Simulation summary

r2SCAN+U gives Pt2NiO6 (P-31m, #162) a resistivity–mean free path product along the worst axis of 63.4 ×10⁻¹⁶ Ω m² and a degree of transport spin polarisation of -100 %.

r2SCAN+U predicts that Np2CdTl3O9 (P-3m1, #164) has a resistivity–mean free path product along the worst axis of 87.5 ×10⁻¹⁶ Ω m².